Calculated properties

* Pb$_2$NiPtO$_6$ (space group R3), neutral Pb-site vacancy (V$_\text{Pb}$) (site 1 of 2), 40-atom cell: r2SCAN-L (remark: not the ground state) mean density of states in a window of roughly ±0.4 eV centred on E$_F$ 0.296 states/eV per atom, near-E$_F$ spin polarization -15.51 %, net spin magnetization integrated over the cell 7.003 μ_B, maximum local spin moment 1.516 μ_B
* AgMoCa$_2$O$_6$ (space group C2/m): rMS-RPBEl mean density of states in a window of roughly ±0.4 eV centred on E$_F$ 0.233 states/eV per atom
* Hf$_2$Ge (space group I4/mcm), Ti substituting for Hf (Ti$_\text{Hf}$), 1 in 16: MS-B86bl mean density of states in a window of roughly ±0.4 eV centred on E$_F$ 0.448 states/eV per atom
* MgCa$_2$Ba (space group C2/m), Cs substituting for Ba (Cs$_\text{Ba}$), 1 in 8: N12 mean density of states in a window of roughly ±0.4 eV centred on E$_F$ 1.165 states/eV per atom